ωB97M-V/SMD//B3LYP-D4 predicts that the GaAs model cluster Ga(OH)2(H2O)-AsH2 at the first transition state of its gallium–arsenic bond cleavage by HCl in aqueous medium (3 further explicit waters, etchant at 1 mol/L, its parts already together, a path on which the metal first binds the new group; at this point: Ga-Cl forms) has a Wiberg index of the scissile Ga–As bond to the leaving group of 0.99, an IAO atomic charge at the Ga centre of 1.01 e, a leaving-arsenic IAO charge of -0.09 e and a Wiberg bond index (WBI) for the incipient Ga–Cl bond of 0.23. ωB97M-V/SMD//B3LYP-D4 predicts that the second transition state in the aqueous oxidation of the Ga-As bond of Ga(OH)2(H2O)-AsH2 (a cluster model of GaAs) by H2O2 with H3O⁺ (3 further explicit waters, etchant at 1 mol/L, its parts already together, multistep oxidation; at this point: Ga-O forms, As-O forms, Ga-As breaks, O-O breaks and 2 H transfers) (remark: probably too high, as this functional overestimates saddles with a long O-O bond) has a Wiberg index of the scissile Ga–As bond to the leaving group of 0.78, an IAO atomic charge at the Ga centre of 1.09 e, a leaving-arsenic IAO charge of -0.04 e and a Wiberg bond index (WBI) for the incipient Ga–O bond of 0.30. ωB97M-V/SMD//B3LYP-D4 gives the second transition state for Ga–As bond cleavage in Ga(OH)2(H2O)-AsH2 (GaAs cluster model) by HF in aqueous solution (6 further explicit waters, etchant at 1 mol/L, a path on which the metal first binds the new group; at this point: 2 H transfers) a Wiberg index of the scissile Ga–As bond to the leaving group of 0.83, an IAO atomic charge at the Ga centre of 1.17 e and a leaving-arsenic IAO charge of 0.17 e. ωB97M-V/SMD//B3LYP-D4 gives the first intermediate in the aqueous cleavage of the Ga-As bond of Ga(OH)2(H2O)-AsH2 (a cluster model of GaAs) by acetic acid (3 further explicit waters, etchant at 1 mol/L, a path on which the metal first binds the new group; at this point: with the bond whole and a new group other than water on the metal) a Wiberg index of the scissile Ga–As bond to the leaving group of 0.99, an IAO atomic charge at the Ga centre of 1.03 e and a leaving-arsenic IAO charge of -0.10 e.